According to transition-state theory on RPBE with PBEsol's prefactor, a single Cu adatom on Cu(100) with W in a quarter of its top layer (remark: not checked against measurements; the search for paths was incomplete; a lower route may have been missed; a lower site may have been missed; the added element's arrangement is assumed) has a k_hop per path along the easiest direction (T = 25 °C) of 26000 s⁻¹, a k_hop per path along the easiest direction (T = 100 °C) of 1.1e+06 s⁻¹, a k_hop per path along the easiest direction (T = 250 °C) of 8.5e+07 s⁻¹ and a k_hop per path along the easiest direction (T = 400 °C) of 9.2e+08 s⁻¹.
At the ωB97X-D3(BJ) level, gaseous AlMe2(OPh)⁺ (doublet, cation of: dimethyl(phenoxo)aluminium) shows a Hirshfeld charge on Al of 0.70 e, a Hirshfeld partial charge on each Me ligand of -0.10 e, a Hirshfeld charge on the phenoxo ligand of 0.51 e, a Hirshfeld ρs(Al) of 0.01, a Hirshfeld fragment spin population per methyl ligand of 0.01 and a Hirshfeld spin population on the phenoxo ligand of 0.98.